DFT results

At the HSE06 (partly with r²SCAN force constants) + T-matrix and Boltzmann transport level, Cr on C's site in 3C-SiC (F-43m) (charge +1, 3 unpaired electrons, Cr relaxed off the site, like an interstitial beside a vacancy, no free-carrier scattering, 1e20 defects/cm³) (remark: the same calculation in r2SCAN missed its lab check on dopants that give free carriers; the defect's scattering is probably a little low; leaves out scattering by the defect's spin or reorientation; may not be converged in the phonon mesh) shows a κL (300 K, defect IFC perturbation only) of 209 W m⁻¹ K⁻¹.